[HSE06+D3] HfS2Se2Zr (Cm), sheet, 1 layer: computed band gap = 1.53 eV